amorphous indium-zinc oxide (1:2 In:Zn), In atom (bonded to 6 O and 1 H; to 6 O without the defect; 1.96 Å from the defect) at interstitial H (charge -1; as H on metal; nearest metals Zn at 1.7 Å, Zn at 2.0 Å, In at 2.0 Å, In at 2.8 Å and Zn at 3.3 Å)
functional: HSE06 on r²SCAN geometries
remark: such values missed their lab check, which had only other elements; a learned potential made the glass; it may ionize in a larger cell; usually not the lowest form at this charge
C_Q(¹¹⁵In): -101 MHz

amorphous multicomponent oxide with In, Ga and Zn cations in a mole ratio of 3:2:1, In atom (neighbours O at 2.07, 2.13, 2.18, 2.21, 2.26 and 2.31 Å; nearest metal In at 2.96 Å; 2.97 Å from the defect) at interstitial H (charge +1; as a hydroxyl; nearest metals In at 2.6 Å, In at 2.7 Å, In at 2.7 Å, Ga at 2.8 Å and In at 3.0 Å)
functional: r2SCAN
remark: such values missed their lab check, which had only other elements; a learned potential made the glass
C_Q(¹¹⁵In): 109 MHz
EFG tensor asymmetry: 0.66

amorphous indium-zinc oxide (5:1 In:Zn), In atom (bonded to 5 O; to 6 O without the defect; 2.29 Å from the defect) at an O vacancy (charge +2; the missing O was bonded to 1 In and 2 Zn; nearest metals Zn at 2.0 Å, Zn at 2.1 Å, In at 2.3 Å, Zn at 3.2 Å and In at 3.6 Å)
functional: HSE06 on r²SCAN geometries
remark: such values missed their lab check, which had only other elements; a learned potential made the glass
C_Q(¹¹⁵In): 356 MHz

amorphous multicomponent oxide with In, Ga and Zn cations in a mole ratio of 5:1:6, In atom (bonded to 5 O; 2.16 Å from the defect) at an O vacancy with one H 2.5 Å away (charge -1; as H on metal; the missing O was bonded to 3 In; the metals nearest to the vacant site are In at 1.9 Å, In at 2.2 Å, In at 2.4 Å, In at 2.5 Å and Ga at 3.6 Å)
functional: r2SCAN
remark: such values missed their lab check, which had only other elements; a learned potential made the glass; it may ionize in a larger cell; metals trap two of the electrons, and in HSE06 such forms are almost never as stable as charge +1; includes a lasting rearrangement of the glass
C_Q(¹¹⁵In): -203 MHz
EFG tensor asymmetry: 0.30

amorphous indium-zinc oxide (1:3 In:Zn), In atom (bonded to 5 O; 3.58 Å from the defect) at an O vacancy with one H 3.9 Å away (charge -1; as H on metal; the missing O was bonded to 1 In and 3 Zn; the metals nearest to the vacant site are Zn at 1.5 Å, Zn at 1.7 Å, Zn at 1.8 Å, Zn at 2.6 Å and Zn at 2.9 Å)
functional: LAK on r²SCAN geometries
remark: such values missed their lab check, which had only other elements; a learned potential made the glass; metals trap two of the electrons, and in HSE06 such forms are almost never as stable as charge +1
C_Q(¹¹⁵In): -115 MHz

amorphous In-Ga-Zn oxide (In:Ga:Zn = 4:1:1), In atom (bonded to 6 O at 2.14 to 2.26 Å), defect-free, quenched sample 5
functional: r²SCAN with semicore states
remark: such values missed their lab check, which had only other elements; a learned potential made the glass; the sign means little, as η is near 1
C_Q(¹¹⁵In): 144 MHz

amorphous indium-gallium oxide (1:1 In:Ga), In atom (bonded to 6 O; to 5 O without the defect; 2.67 Å from the defect) at an O vacancy holding two H (charge +2; as one H on metal and a hydroxyl; the missing O was bonded to 2 In and 2 Ga; nearest metals Ga at 2.0 Å, In at 2.3 Å, Ga at 2.3 Å, In at 3.0 Å and In at 3.3 Å)
functional: HSE06 on r²SCAN geometries
remark: such values missed their lab check, which had only other elements; a learned potential made the glass
C_Q(¹¹⁵In): -366 MHz

amorphous indium-gallium oxide (3:1 In:Ga), In atom (bonded to 5 O and 1 H; to 5 O without the defect; 2.19 Å from the defect) at an O vacancy with one H 2.3 Å away (charge -1; as H on metal; the missing O was bonded to 3 In; the metals nearest to the vacant site are In at 1.3 Å, In at 2.0 Å, In at 2.5 Å, In at 3.7 Å and In at 3.8 Å)
functional: LAK on r²SCAN geometries
remark: such values missed their lab check, which had only other elements; a learned potential made the glass; the structure isn't a minimum in HSE06; it may ionize in a larger cell; metals trap two of the electrons, and in HSE06 such forms are almost never as stable as charge +1
C_Q(¹¹⁵In): -119 MHz

amorphous In-Zn oxide (In:Zn = 2:1), In atom (bonded to 6 O at 2.10 to 2.28 Å), defect-free, quenched sample 6
functional: r²SCAN with semicore states
remark: such values missed their lab check, which had only other elements; a learned potential made the glass
C_Q(¹¹⁵In): -101 MHz

InGaZnO₄ quenched into the amorphous state at 270 K ps⁻¹, In atom (bonded to 5 O; 3.32 Å from the defect) at an O vacancy with one H 4.0 Å away (charge -1; as H on metal; the missing O was bonded to 2 In and 1 Ga; the metals nearest to the vacant site are Zn at 1.7 Å, In at 2.0 Å, In at 2.5 Å, Zn at 3.0 Å and Ga at 3.5 Å)
functional: r2SCAN
remark: such values missed their lab check, which had only other elements; a learned potential made the glass; it may ionize in a larger cell; metals trap two of the electrons, and in HSE06 such forms are almost never as stable as charge +1
C_Q(¹¹⁵In): 222 MHz
EFG tensor asymmetry: 0.62

amorphous In-Zn oxide (In:Zn = 1:1), In atom (with a share of the trapped electrons; neighbours O at 2.08, 2.09 and 2.10 Å; nearest metal Zn at 2.60 Å; 1.22 Å from the defect) at an O vacancy (charge 0; the missing O was bonded to 1 In and 2 Zn; nearest metals In at 1.2 Å, Zn at 1.8 Å, Zn at 1.8 Å, In at 3.4 Å and Zn at 3.5 Å)
functional: LAK on r²SCAN geometries
remark: such values missed their lab check, which had only other elements; a learned potential made the glass
C_Q(¹¹⁵In): 93 MHz
EFG tensor asymmetry: 0.66

amorphous multicomponent oxide with In, Ga and Zn cations in a mole ratio of 3:1:2, In atom (bonded to 6 O; 3.76 Å from the defect) at interstitial H (charge -1; as H on metal; nearest metals Zn at 1.6 Å, Zn at 1.8 Å, Zn at 3.0 Å, Zn at 3.6 Å and Ga at 3.7 Å)
functional: r2SCAN
remark: such values missed their lab check, which had only other elements; a learned potential made the glass; usually not the lowest form at this charge; includes a lasting rearrangement of the glass
C_Q(¹¹⁵In): -134 MHz
EFG tensor asymmetry: 0.70

amorphous indium-gallium oxide (2:1 In:Ga), In atom (bonded to 4 O and 1 H; to 6 O without the defect; 2.00 Å from the defect) at interstitial H (charge -1; as H on metal; nearest metals In at 1.8 Å, In at 2.0 Å, Ga at 2.4 Å, Ga at 3.3 Å and Ga at 3.6 Å)
functional: HSE06 on r²SCAN geometries
remark: such values missed their lab check, which had only other elements; a learned potential made the glass; usually not the lowest form at this charge
C_Q(¹¹⁵In): -327 MHz

amorphous In₂O₃, In atom (bonded to 5 O; 3.09 Å from the defect) at interstitial H (charge -1; as H on metal; nearest metals In at 1.8 Å, In at 2.0 Å, In at 3.1 Å, In at 3.2 Å and In at 3.2 Å)
functional: LAK on r²SCAN geometries
remark: such values missed their lab check, which had only other elements; a learned potential made the glass; usually not the lowest form at this charge
C_Q(¹¹⁵In): -203 MHz

amorphous In-Ga-Zn oxide (In:Ga:Zn = 2:3:1), In atom (bonded to 6 O at 2.05 to 2.38 Å), defect-free, quenched sample 5
functional: LAK on r²SCAN geometries
remark: such values missed their lab check, which had only other elements; a learned potential made the glass
C_Q(¹¹⁵In): 160 MHz

amorphous multicomponent oxide with In, Ga and Zn cations in a mole ratio of 2:1:1, In atom (bonded to 6 O; 2.63 Å from the defect) at interstitial H (charge +1; as a hydroxyl; nearest metals Ga at 2.3 Å, In at 2.6 Å, In at 2.8 Å, Ga at 3.1 Å and In at 3.2 Å)
functional: LAK on r²SCAN geometries
remark: such values missed their lab check, which had only other elements; a learned potential made the glass; includes a lasting rearrangement of the glass
C_Q(¹¹⁵In): 119 MHz